Simulation summary

At the DFT (r2SCAN) level, V3PtC (Pm-3m, No. 221) shows a log moment slope with log volume of 2.70 and a hydrostatic bulk modulus of 225 GPa.

According to DFT (r2SCAN), Mg2Pd2Pt4P (I4/mmm) has a states at Fermi level with spin-orbit coupling of 0.40 per eV per atom.